[r²SCAN + Boltzmann transport with a constant mean free path] La₂Al₂I (P6₃/mmc, no. 194), crystal structure from r2SCAN (remark: this method missed its lab check; without dispersion, so weakly bound layers or chains may lie too far apart; the mean Hall coefficient's sign depends on the scattering that is assumed; so anisotropic that a polycrystal's value can lie far from the mean): 295 K ordinary Hall coeff. (low field, B along a, − for electrons, + for holes) = 1.77 ×10⁻¹⁰ m³/C, 295 K low-field ordinary Hall coefficient (B along c, electrons negative, holes positive) = -3.35 ×10⁻¹⁰ m³/C, ordinary RH at 295 K (low-field limit, directional average, negative if electron-like) = 0.061 ×10⁻¹⁰ m³/C
[r²SCAN] 4H-silicon carbide (P6₃mc, no. 186), interstitial palladium atom, most stable configuration on the diffusion path (remark: a rival form or path lies close; not checked against measurements): minimum principal component of the elastic dipole tensor for q = 0 (positive = expansive) = 18.2 eV, P2 (q = 0), elastic dipole tensor eigenvalue with P1 ≤ P2 ≤ P3 (positive for expansion) = 28.0 eV, highest principal component of the elastic dipole tensor, P_max (charge state 0, positive for expansion of the host) = 40.0 eV
[PBEsol on HSE06 geometries] alpha-quartz silica (P3₂21, no. 154), complex of a fluorine substitutional on oxygen and an interstitial hydrogen atom, charge +1, spin 1/2, about C1 symmetry, nucleus: Si with 3 O at 1.57 to 1.59 Å and 1 F at 1.79 Å, 1.98 Å from the atom with the most spin (remark: this charge is never the stable one; the isotropic part lacks core polarization): ²⁹Si a_iso = 10.9 MHz, ²⁹Si anisotropic hyperfine parameter b (with A∥ = a + 2b) = -3.27 MHz
[RPBE] C dangling bond back-bonded to three Si atoms near the interface of SiO₂ on the polar faces of 4H-SiC (model 4), 0.8 Å into the 4H-SiC from interface 2, the C face, (000-1), of 4H-SiC against SiO2, total charge 0, reaction: C• + H2 → C-H + H (remark: one path at one site in one model; the products have a lower arrangement; the same calculation in HSE06 missed its lab check): reverse activation energy = 0.05 eV, reaction energy ΔEr (EFS − EIS) = 0.04 eV
[transition-state theory on optB88-vdW//r²SCAN+rVV10] bare TiN(100) surface, reaction [C2H5O]* + MoOCl4 → Cl* + [C2H5O]MoOCl3 at a full inhibitor layer of ethanol (bound by EtOH → C2H5O* + ½ H2; 6.7 per nm²), less one molecule per cell,, 1.78 nm² surface unit cell, gas-phase pressure of 10 Pa (remark: not checked against measurements; no saddle was found; the adsorbed product is only the whole precursor, with a bridging ligand; the products lie above the transition state; with estimated vibrations): common logarithm of the net per-site reaction rate in s⁻¹ at 250 °C, competition from other reactions ignored = -1.6, common logarithm of the net per-site reaction rate in s⁻¹ at 400 °C, competition from other reactions ignored = 3.2, common logarithm of the net per-site reaction rate in s⁻¹ at 550 °C, competition from other reactions ignored = 4.1
[r²SCAN+rVV10] HF on GaAs(100)(2×2) terminated by As dimers carrying one H per dimer, intact molecule, surface coverage 0.78 nm^-2 (remark: not checked against measurements): adsorption energy (negative if bound) = -0.32 eV
[r²SCAN-D4//ωB97X-D3(BJ)] gas-phase dissociative ionization e⁻ + AcOtBu → CH3C(O)OC(CH3)2 + CH3⁺ + 2 e⁻, parent molecule: tert-butyl acetate: 0 K thermochemical limit for the reaction = 13.45 eV
[transition-state theory on ωB97M(2)//PBE0-D3(BJ)] gas-phase reaction SnMe3(NHtBu) → SnMe3(NH2) + Me2C=CH2 (remark: not checked against measurements): base-10 logarithm of the high-pressure limiting rate constant (in s⁻¹) at 200 °C = -16.7, base-10 logarithm of the high-pressure limiting rate constant (in s⁻¹) at 300 °C = -11.5, base-10 logarithm of the high-pressure limiting rate constant (in s⁻¹) at 400 °C = -7.8
[LAK on r²SCAN geometries] amorphous phase of In-Ga-Zn-O with 2:1:1 cation stoichiometry, In atom (bonded to 6 O at 2.14 to 2.24 Å), defect-free, melt-quenched sample 2 (remark: such values missed their lab check, which had only other elements; a learned potential made the glass): QCC C_Q for In-115 = 113 MHz
[LAK + Boltzmann transport with a constant mean free path] La₂CuGe₆ (Amm2, no. 38), r²SCAN meta-GGA geometry, axes labelled c, a, b from longest to shortest (remark: the same calculation in r2SCAN missed its lab check; so anisotropic that a polycrystal's value can lie far from the mean): single-band carrier concentration at 295 K from the absolute value of the mean RH = 0.605 ×10²² cm⁻³, Hall mobility per nm of mean free path at 295 K = 3.90 cm²/(V s)
[r²SCAN+rVV10] CO on the bare MgO(100) surface, intact molecule, surface coverage 0.71 nm^-2: adsorption energy (negative if bound) = -0.31 eV
[PBE0-D3(BJ)//ωB97X-D3(BJ)] gaseous MoCl3(PMe3), name: trichloro(trimethylphosphine)molybdenum (remark: not checked against measurements; a ground state's spin is unsure): IE_v = 7.05 eV, adiabatic ionization energy = 6.49 eV, electron affinity at the fixed neutral geometry = 1.05 eV, adiabatic electron affinity = 2.11 eV
[G0W0@r²SCAN + r²SCAN relaxation energies] hexagonal La2O3 (P-3m1), interstitial Zn (remark: a lower state may be missing; r2SCAN misplaces the host's 4f levels; a charge may not be stable; the host's gap may be too narrow; not converged with the cell's size; not checked against measurements): ε(3-/4-) − Ev = 5.46 eV
[rev-vdW-DF2] SiHCH3 adsorbed on Co/Si-terminated CoSi(100) (remark: this method missed its lab check; some starts fell apart, so it may be short-lived): formation energy w.r.t. CH₄(g) + SiH₄(g) + H₂(g) = -0.85 eV
[scalar-relativistic r²SCAN] pair of neutral Mg and Lu atoms in vacuum, different orbitals for different spins, lowest state found: total spin squared ⟨S²⟩ at an interatomic distance of 2 Å = 1.84, total spin squared ⟨S²⟩ at an interatomic distance of 2.2 Å = 1.85, total spin squared ⟨S²⟩ at an interatomic distance of 2.4 Å = 3.75, total spin squared ⟨S²⟩ at an interatomic distance of 2.6 Å = 1.05, total spin squared ⟨S²⟩ at an interatomic distance of 2.8 Å = 0.99, total spin squared ⟨S²⟩ at an interatomic distance of 3 Å = 0.94
[ωB97M-V/C-PCM//B3LYP-D4] reaction of H₃PO₄ with Si(OH)₃–NHCH₃ (model compound for SiCN) that cleaves the Si–N linkage in aqueous solution, 3 extra explicit H2O, [etchant] = 1 M, associative pathway (remark: this method missed its lab check): Gibbs free energy of the reactant complex relative to the separated reactants at 25 °C = -20.6 kJ/mol, free energy of the Si–O bond-forming transition state TS1 relative to the isolated reactants at 25 °C = -8.7 kJ/mol, relative Gibbs energy of the intermediate adduct (25 °C, separated reactants taken as zero) = -40.9 kJ/mol, ΔG‡ of the second TS (Si–N scission with H transfer, 25 °C) measured from the separated reactants = -18.0 kJ/mol, ΔG of the product complex vs. separated reactants (25 °C) = -82.5 kJ/mol